Calculated properties

1. ZrNi12 in I4/mmm: r2SCAN (ρλ)_max (worst transport axis) 11.5 ×10⁻¹⁶ Ω m², current spin polarization 34 %
2. LaPt2Al5 in Immm: r2SCAN (ρλ)_max (worst transport axis) 21.1 ×10⁻¹⁶ Ω m²
3. YNi2Al5 in I4/mmm: r2SCAN (ρλ)_max (worst transport axis) 18.6 ×10⁻¹⁶ Ω m²
4. Nb3NiSi3 in C2/m: r2SCAN (ρλ)_max (worst transport axis) 26.7 ×10⁻¹⁶ Ω m²